First-principles data

We ran PBEsol on the (100) surface of Ti5Zn2Al in I4/mmm, no. 139 (5.9 Å thick layer) and found that its density of states within about 0.2 eV of the Fermi energy is 1.442 states/eV per atom.
When K2MgZrSe4 in P2/m, no. 10 is calculated with PBEsol, the ΔHf is -1.32 eV/atom.